Computed values

At the r2SCAN+SOC level, LaNi2Ge2 (space group I4/mmm) shows an atomic volume of 17.3 A^3/atom.